Zr_i in amorphous Ni55W45, geometry-optimized from the largest cavities, site average by DFT (r2SCAN) (remark: this method missed its lab check; a learned potential made the glass; other atoms move most in some hops; single hops understate the barrier to diffusion) => minimum migration energy for one hop 2.75 eV
ordered Hf0.5Zr0.5O2 (space group Pc), defect pair of O-site F and O-site N (FO–NO), polar orthorhombic phase, Hf and Zr in alternate (001) planes, charge -1, spin 1/2, on the O site with 1 Hf and 2 Zr at a mean 2.11 Å and the O site with 2 Hf and 2 Zr at a mean 2.19 Å, about C1 symmetry, nucleus: Hf with 7 O at 2.05 to 2.26 Å, 3.24 Å from the atom with the most spin by DD-PBE0 on HSE06 geometries (remark: hardly checked against measurements for such a metal; the isotropic part lacks core polarization) => isotropic component of the ¹⁷⁷Hf hyperfine tensor -7.48 MHz, ¹⁷⁷Hf anisotropic hyperfine parameter b (A∥ = a + 2b) 2.86 MHz
a single Cu adatom at an A step (with a square microfacet) of Zr(0001) by transition-state theory on RPBE with PBEsol's prefactor (remark: the same calculation in r2SCAN+rVV10 missed its lab check on barriers; the program warned about an electronic state; the slab's magnetism may be an artefact; the prefactor is assumed, and may be tenfold off) => step-down rate per path via exchange with a step-edge atom at 25 °C 110000 s⁻¹, step-down rate per path via exchange with a step-edge atom at 100 °C 3.1e+06 s⁻¹, step-down rate per path via exchange with a step-edge atom at 250 °C 1.4e+08 s⁻¹, step-down rate per path via exchange with a step-edge atom at 400 °C 1.2e+09 s⁻¹
the reaction SiH2Cl2* → SiH2Cl* + Cl* on Ni/Si-terminated NiSi(111) precovered with 2.6 PF3 per nm², 1.16 nm² cell by r²SCAN+rVV10//rev-vdW-DF2 (remark: not checked against measurements) => reaction energy relative to isolated adsorbed species, without coadsorbate interactions -1.64 eV